Calculated properties

two-atom system of uncharged N and Ta in free space, energies in the center-of-mass system, collision at zero impact parameter, lowest state found by scalar-relativistic PBE0 (remark: not checked against measurements) -> r_min(E = 300 eV) 0.657 angstrom, r_min(E = 1000 eV) 0.4572 angstrom, r_min(E = 3000 eV) 0.308 angstrom